Computed values

HSE06 predicts that the Os_Hf defect in monoclinic HfO₂ [P2₁/c, monoclinic] (charge +1, spin 3/2, about C1 symmetry, nucleus: Os with 6 O at 1.89 to 2.05 Å, part of the defect and with the most spin) (remark: transition-metal guests' couplings missed their lab check; much of the isotropic part may be the PAW potential's error; the PAW potential made test molecules' isotropic parts too large; the orbital term is left out, and may be large; the isotropic part lacks core polarization; in a test radical the isotropic part was over 25% off the all-electron value) has an osmium-189 hyperfine tensor eigenvalue closest to zero of -294 MHz, an intermediate-magnitude principal value of the ¹⁸⁹Os hyperfine tensor of -306 MHz and a largest-magnitude principal value of the ¹⁸⁹Os hyperfine tensor of -314 MHz.

HSE06 predicts that the Os_Ga defect in GaN (charge 0, spin 1/2, about Cs symmetry, nucleus: Os with 4 N at 1.98 to 2.07 Å, part of the defect and with the most spin) (remark: transition-metal guests' couplings missed their lab check; much of the isotropic part may be the PAW potential's error; the PAW potential made test molecules' isotropic parts too large; the orbital term is left out, and may be large; the isotropic part lacks core polarization; in a test radical the isotropic part was over 25% off the all-electron value) has an osmium-189 hyperfine tensor eigenvalue closest to zero of -46.6 MHz, an intermediate-magnitude principal value of the ¹⁸⁹Os hyperfine tensor of -113 MHz and a largest-magnitude principal value of the ¹⁸⁹Os hyperfine tensor of 194 MHz.